YCoSi (No. 129) by r2SCAN meta-GGA → largest atomic moment 0.93 μB, magnetisation 0.00 T, size of the spin polarisation at Fermi level 0.00 %, lead of parallel spins over the best other order -17 meV per magnetic atom
cobalt monophosphide (No. 62) by DFT (PBEsol) → density 6.75 g/cm³, states at Fermi level 0.50 per eV per atom [experiment: density = 6.24 g/cm³ (MnP type)]
MnRu₇Si₈ (No. 146) by r2SCAN meta-GGA → density 7.89 g/cm³, energy above competing phases 1 meV/atom, cohesive energy 5.92 eV/atom, states at Fermi level 0.33 per eV per atom
dimolybdenum carbide (No. 141) by r2SCAN meta-GGA → density 9.18 g/cm³, cohesive energy 6.35 eV/atom, states at Fermi level 0.424 per eV per atom [experiment: Mo2C (hexagonal close-packed L'3, P63/mmc): density = 9.18 g/cm³ (293 K, experimental); Mo2C (β, hexagonal, P63/mmc): cohesive energy = 7.18 eV per atom (atomization energy from thermochemical data at 298 K)]